First-principles data

In3Al2P3Sb2 (space group Imm2) by GW (G0W0 from HSE06) -> calculated minimum direct energy gap 1.337 eV
monoclinic CuNi3Rh3 (space group Cm), on the lattice of Co3Ni3Cu by HSE06 -> calculated band-gap energy 0.0 eV
AuCu2GeTe4 (space group Ama2) by r2SCAN -> mean atomic volume 27 Å³/atom
FeNi2Ag (space group P4/mmm) by SevenNet-0 (machine-learned potential) (remark: doubtful: it relaxed to a cell whose proportions differ from the given one's by over 8%) -> incompressibility 96 GPa
NbRu2Pt (space group P4/mmm) by HSE06 -> near-Fermi-level density of states (DOS, window half-width ≈ 0.2 eV) 0.430 states/eV per atom, average electron speed at the Fermi level 7.331 10⁵ m/s
tetragonal In3Ru (space group P4_2/mnm), +2% biaxial strain in the (110) plane by CAM-B3LYP -> calculated minimum direct energy gap 3.227 eV
rhombohedral AsCa2Ni3 (space group R-3m), +1.2% shear strain between [0001] and [11-20] by PET-MAD-S 1.6 (machine-learned potential) -> energy relative to the unstrained structure 0.208 meV/atom, shearing stress 0.373 GPa
orthorhombic sodium disulfide (space group Cmce), +2.25% shear strain between [100] and [010] by vdW-DF-cx -> calculated band-gap energy 1.8 eV
cinnabar mercury telluride by PBEsol -> calculated band-gap energy 0.3 eV [observed: HgTe (F-43m): band gap = 0.0 eV (300 K)]
rhombohedral Hf5Se3Zr (space group R3) by PBEsol -> incompressibility 124 GPa
tetragonal Co2NiPd2 (space group I4mm) by PBEsol -> total magnetic moment per atom 0.9 μ_B/atom
monoclinic ordered SnSe1.25S0.75 (space group Pm) by optB86b-vdW (remark: doubtful) -> m_e* 0.51 m_e